Computed values

At the r2SCAN meta-GGA level, the (0001) surface of LiZr2N3 (P-3m1) shows an E$_{surf}$ of 0.79 J m-2.

According to r2SCAN meta-GGA, Mg2Pd2In (P4/mbm) has a magnetization M of 0.00 μB/atom.

According to HSE06 hybrid DFT, Cu$_{3}$Ga$_{3}$Si$_{5}$P$_{8}$S$_{4}$ (I$\bar{4}$, tetragonal) has a volume of 18.9 Å³/atom.

According to r2SCAN+rVV10, Cu3P (P63/mmc) has a density of 7.84 g/cm3, an energy above the lowest-energy combination of other phases of 108 meV/atom, a cohesion energy of 3.97 eV atom⁻¹ and a D(E$_{F}$) of 0.21 per eV per atom. In the lab, Cu3P (P63cm) shows a density of 7.147 g/cm³.

According to r2SCAN meta-GGA, Ba$_{4}$Ta$_{7}$O$_{15}$ (P4/mmm, tetragonal) has a volume of 13.5 Å³/atom.

At the r2SCAN+rVV10 level, Rb$_{2}$BeSiTe$_{2}$Se$_{2}$ (Cc, monoclinic) shows a shear modulus G of 11 GPa and an elastic modulus of 29 GPa.

At the r2SCAN meta-GGA level, Na2WO4 (Fd-3m) shows a self-trapped hole (STH) binding energy of 0.58 eV and a depth of the in-gap state of the self-trapped hole of 1.46 eV.

At the r2SCANh level, Ti$_{8}$SnSi$_{15}$O$_{48}$ (P1, triclinic) shows a density of 3.32 g/cm3 and an energy above the lowest-energy combination of other phases of 49 meV/atom.

At the r2SCAN+rVV10 level, skutterudite CoAs3 (Im-3) shows a formation enthalpy of -0.30 eV atom⁻¹.

According to a learned potential, on slabs that it relaxed and DFT didn't, NaCuS (P2$_{1}$3, cubic) has an average surface energy of the equilibrium crystal shape from slabs relaxed with a machine-learned potential rather than DFT of 0.42 J m-2, a Wulff area fraction of the main facet family from slabs relaxed with a machine-learning potential but not with DFT of 45 %, a flatness of the Wulff polyhedron based on surface slabs relaxed only with a machine-learned force field of 1, an equilibrium crystal shape (ECS) elongation from MLFF-relaxed slabs without DFT relaxation of 1 and a sphericity Ψ of the Wulff construction from slabs optimized with a machine-learned interatomic potential and not with DFT of 0.96.

According to r2SCAN meta-GGA, BaMo$_{2}$S$_{3}$ (P$\bar{1}$, triclinic) has a magnetization M of 0.00 μB/atom.

According to r2SCAN meta-GGA, aragonite-type lanthanum borate has a density of 5.30 g/cm3, an energy above the lowest-energy combination of other phases of -69 meV/atom and a cohesion energy of 7.07 eV atom⁻¹. When LaBO3 (high-temperature monoclinic, P21/m) is measured, the density is 5.06 g/cm³ (directly measured density).